First-principles data

formula  space group  functional  result
rubidium fluoride  No. 221  r2SCAN meta-GGA  electron density of states mass 0.44 m_e; effective density of conduction states at 300 K 7.2e+18 per cm³; distance to the next conduction band 1.04 eV; hole mass 6.7 m_e; hole density of states mass 12 m_e; effective density of valence states at 300 K 1.1e+21 per cm³
Tl2PtBr2Cl4  No. 139  r2SCAN+rVV10  electron density of states mass 0.55 m_e; effective density of conduction states at 300 K 1e+19 per cm³; distance to the next conduction band 1.12 eV; hole mass 1.6 m_e; hole density of states mass 3.3 m_e; effective density of valence states at 300 K 1.5e+20 per cm³
CaCu2F8 (calcium copper fluoride)  No. 97  r2SCAN meta-GGA  electron density of states mass 7.3 m_e; effective density of conduction states at 300 K 5e+20 per cm³; distance to the next conduction band 0.06 eV; hole mass 7.2 m_e; hole density of states mass 11 m_e; effective density of valence states at 300 K 9.8e+20 per cm³
Cd2TeS  No. 156  r2SCAN+rVV10  electron density of states mass 0.12 m_e; effective density of conduction states at 300 K 1.1e+18 per cm³; distance to the next conduction band 2.11 eV; hole mass 0.75 m_e; hole density of states mass 1.5 m_e; effective density of valence states at 300 K 4.8e+19 per cm³
Ca6Pb2NF  No. 225  r2SCAN meta-GGA  electron density of states mass 0.34 m_e; effective density of conduction states at 300 K 5e+18 per cm³; distance to the next conduction band 0.00 eV; hole mass 0.10 m_e; hole density of states mass 0.46 m_e; effective density of valence states at 300 K 7.8e+18 per cm³
ZnPdPt2O6 (zinc palladium platinum oxide)  No. 65  r2SCAN meta-GGA  electron density of states mass 4.2 m_e; effective density of conduction states at 300 K 2.2e+20 per cm³; distance to the next conduction band 0.27 eV; hole mass 1.4 m_e; hole density of states mass 3.4 m_e; effective density of valence states at 300 K 1.6e+20 per cm³
IrSi3P3  No. 4  r2SCAN meta-GGA  electron density of states mass 1.8 m_e; effective density of conduction states at 300 K 6.1e+19 per cm³; distance to the next conduction band 0.00 eV; hole mass 0.85 m_e; hole density of states mass 2.4 m_e; effective density of valence states at 300 K 9.5e+19 per cm³
natrolite (Na2Al2Si3O10·2H2O)  -  r2SCAN meta-GGA  electron density of states mass 0.52 m_e; effective density of conduction states at 300 K 9.4e+18 per cm³; distance to the next conduction band 1.72 eV; hole mass 3.8 m_e; hole density of states mass 11 m_e; effective density of valence states at 300 K 8.6e+20 per cm³
Cs4BrCl3  Cmmm  r2SCAN+rVV10  electron density of states mass 0.40 m_e; effective density of conduction states at 300 K 6.5e+18 per cm³; distance to the next conduction band 0.30 eV; hole mass 5.1 m_e; hole density of states mass 10 m_e; effective density of valence states at 300 K 8e+20 per cm³
B8O  No. 12  r2SCAN meta-GGA  electron density of states mass 1.9 m_e; effective density of conduction states at 300 K 6.4e+19 per cm³; distance to the next conduction band 0.16 eV; hole mass 0.57 m_e; hole density of states mass 0.82 m_e; effective density of valence states at 300 K 1.9e+19 per cm³
Nb3Br8  R-3m  r2SCAN+rVV10  electron density of states mass 9.6 m_e; effective density of conduction states at 300 K 7.4e+20 per cm³; distance to the next conduction band of its spin 0.19 eV; hole mass 5.8 m_e; hole density of states mass 6.5 m_e; effective density of valence states at 300 K 4.1e+20 per cm³
KAgCeF6  P-3  r2SCAN meta-GGA  electron density of states mass 27 m_e; effective density of conduction states at 300 K 3.5e+21 per cm³; distance to the next conduction band 0.00 eV; distance to the next valence band 0.00 eV
CsTl2LaBr6  R3  r2SCAN+rVV10  electron density of states mass 28 m_e; effective density of conduction states at 300 K 3.6e+21 per cm³; distance to the next conduction band 0.04 eV; hole mass 1.6 m_e; hole density of states mass 1.4 m_e; effective density of valence states at 300 K 4.2e+19 per cm³
Li4CuNi3O8  C2/m  r2SCAN+U  electron density of states mass 5.9 m_e; effective density of conduction states at 300 K 3.6e+20 per cm³; distance to the next conduction band of its spin 0.12 eV; distance to the conduction bottom of the other spin 0.03 eV; hole mass 1.7 m_e; hole density of states mass 1.8 m_e
C10H13N5OS  No. 5  r2SCAN+rVV10  electron density of states mass 8.1 m_e; effective density of conduction states at 300 K 5.8e+20 per cm³; distance to the next conduction band 0.00 eV; hole mass 35 m_e; hole density of states mass 11 m_e; effective density of valence states at 300 K 9e+20 per cm³
Ba2BN2Cl  No. 214  r2SCAN meta-GGA  electron density of states mass 0.58 m_e; effective density of conduction states at 300 K 1.1e+19 per cm³; distance to the next conduction band 0.14 eV; hole mass 11 m_e; hole density of states mass 9.9 m_e; effective density of valence states at 300 K 7.9e+20 per cm³
RbTl3Np2Se6 (rubidium thallium neptunium selenide)  No. 12  r2SCAN+rVV10  electron density of states mass 14 m_e; effective density of conduction states at 300 K 1.3e+21 per cm³; distance to the next conduction band of its spin 0.00 eV; hole mass 1.3 m_e; hole density of states mass 1.1 m_e; effective density of valence states at 300 K 3e+19 per cm³
Rb2NaP (rubidium sodium phosphide)  No. 194  r2SCAN+rVV10  electron density of states mass 0.18 m_e; effective density of conduction states at 300 K 1.9e+18 per cm³; distance to the next conduction band 1.92 eV; hole mass 3.3 m_e; hole density of states mass 7.2 m_e; effective density of valence states at 300 K 4.8e+20 per cm³
Sb3AsS6  Pmc21  r2SCAN+rVV10  electron density of states mass 0.68 m_e; effective density of conduction states at 300 K 1.4e+19 per cm³; distance to the next conduction band 0.12 eV; hole mass 1.7 m_e; hole density of states mass 3.4 m_e; effective density of valence states at 300 K 1.5e+20 per cm³
NaTlSrF6 (sodium thallium strontium fluoride)  No. 163  r2SCAN meta-GGA  electron density of states mass 0.86 m_e; effective density of conduction states at 300 K 2e+19 per cm³; distance to the next conduction band 0.50 eV; hole mass 14 m_e; hole density of states mass 21 m_e; effective density of valence states at 300 K 2.5e+21 per cm³
K2ZrAs2 (potassium zirconium arsenide)  No. 72  r2SCAN+rVV10  electron density of states mass 2.1 m_e; effective density of conduction states at 300 K 7.5e+19 per cm³; distance to the next conduction band 0.00 eV; hole mass 0.64 m_e; hole density of states mass 1.9 m_e; effective density of valence states at 300 K 6.6e+19 per cm³
Fr2TlCeF6  Fm-3m  r2SCAN+U  electron density of states mass 5.8 m_e; effective density of conduction states at 300 K 3.5e+20 per cm³; distance to the next conduction band of its spin 0.00 eV; distance to the conduction bottom of the other spin 0.03 eV; hole density of states mass 28 m_e; effective density of valence states at 300 K 3.7e+21 per cm³
Na2LiMn(CO3)(PO4)  No. 11  r2SCAN+U  electron density of states mass 0.59 m_e; effective density of conduction states at 300 K 1.1e+19 per cm³; distance to the next conduction band of its spin 0.94 eV; hole mass 50 m_e; hole density of states mass 17 m_e; effective density of valence states at 300 K 1.8e+21 per cm³
C7H5BrN2S  P-1  r2SCAN+rVV10  electron density of states mass 7.2 m_e; effective density of conduction states at 300 K 4.8e+20 per cm³; distance to the next conduction band 0.25 eV; hole mass 6.7 m_e; hole density of states mass 8.4 m_e; effective density of valence states at 300 K 6.1e+20 per cm³
PmAg2PuO6 (promethium silver plutonium oxide)  No. 148  r2SCAN meta-GGA  electron density of states mass 18 m_e; effective density of conduction states at 300 K 2e+21 per cm³; distance to the next conduction band of its spin 0.01 eV; hole mass 8.5 m_e; hole density of states mass 16 m_e; effective density of valence states at 300 K 1.7e+21 per cm³
K3CmSb2O6  No. 164  r2SCAN meta-GGA  electron density of states mass 1.2 m_e; effective density of conduction states at 300 K 3.3e+19 per cm³; distance to the next conduction band of its spin 0.14 eV; hole mass 3.2 m_e; hole density of states mass 3.9 m_e; effective density of valence states at 300 K 1.9e+20 per cm³
CuMg2(AsO4)2  No. 2  r2SCAN meta-GGA  electron density of states mass 17 m_e; effective density of conduction states at 300 K 1.8e+21 per cm³; distance to the next conduction band of its spin 2.08 eV; hole mass 15 m_e; hole density of states mass 14 m_e; effective density of valence states at 300 K 1.3e+21 per cm³
PbCd2HfO6 (lead cadmium hafnium oxide)  No. 146  r2SCAN meta-GGA  electron density of states mass 0.26 m_e; effective density of conduction states at 300 K 3.4e+18 per cm³; distance to the next conduction band 3.17 eV; hole mass 3.5 m_e; hole density of states mass 7.2 m_e; effective density of valence states at 300 K 4.8e+20 per cm³
TlCuNpSe3 (thallium copper neptunium selenide)  No. 63  r2SCAN+rVV10  electron density of states mass 4.5 m_e; effective density of conduction states at 300 K 2.4e+20 per cm³; distance to the next conduction band of its spin 0.00 eV; hole mass 1.1 m_e; hole density of states mass 1.0 m_e; effective density of valence states at 300 K 2.6e+19 per cm³
Cu2In2SeS3  C2  r2SCAN meta-GGA  electron density of states mass 0.077 m_e; effective density of conduction states at 300 K 5.4e+17 per cm³; distance to the next conduction band 1.81 eV; hole mass 0.91 m_e; hole density of states mass 1.4 m_e; effective density of valence states at 300 K 4e+19 per cm³
K3Cr3TiO8 (potassium chromium titanium oxide)  No. 166  r2SCAN+U  electron density of states mass 2.7 m_e; effective density of conduction states at 300 K 1.1e+20 per cm³; distance to the next conduction band of its spin 0.05 eV; hole mass 6.8 m_e; hole density of states mass 11 m_e; effective density of valence states at 300 K 8.9e+20 per cm³
CaBi3O4Br3  No. 107  r2SCAN+rVV10  electron density of states mass 0.42 m_e; effective density of conduction states at 300 K 6.8e+18 per cm³; distance to the next conduction band 0.66 eV; hole mass 5.0 m_e; hole density of states mass 12 m_e; effective density of valence states at 300 K 1.1e+21 per cm³